- Fe5Pt3 in I4/mmm: PBEsol compression modulus 211 GPa
- Al3InNSb3 in Pmm2, orthorhombic: SOGGA11 near-Fermi-level density of states (DOS, window half-width ≈ 0.2 eV) 0.169 states/eV per atom
- Ni7Nb2 in C2/m, monoclinic, applied [100]–[010] shear of +4.5%: r2SCAN ⟨d_NN⟩ 2.364 angstrom, minimum first-shell coordination distance d_min of Nb 2.585 angstrom, first-shell Nb bond distance (max.) 3.337 angstrom
- WMoZrO8 in Cm, monoclinic, at 3 GPa: MGGAC calculated minimum direct band gap 3.728 eV
- Nb3B4 in Immm: SCAN near-Fermi-level density of states (DOS, window half-width ≈ 0.2 eV) 0.283 states/eV per atom
- Nb2Pt3 in Immm: PET-MAD-S 1.6 (machine-learned potential) compression modulus 208 GPa
- In4SSeTe4 in Cm, monoclinic: rVV10 average volume per atom 30.2 Å^3/atom
- NiRhPdGa in F-43m: PBEsol net magnetization 0.20 μB per atom
- C8H6N2O2Se4 in P-1, triclinic, +1.6% (100) biaxial strain: r²SCAN+D3(BJ) (remark: doubtful) conduction-band effective mass 0.86 m_0
- RuCr3Nb2 in R-3m, rhombohedral: HSE06 near-Fermi-level density of states (DOS, window half-width ≈ 0.2 eV) 0.729 states/eV per atom
- C6H13ClN2 in Cmc21, orthorhombic, at 2 GPa: r²SCAN+D3(BJ) calculated minimum direct band gap 5.238 eV
- Sn5CdTe6 in C2/m, monoclinic, +1% (001) biaxial strain: r2SCAN first-shell Sn bond distance (max.) 3.235 angstrom, relative change in the (001) interplanar spacing -1.042 %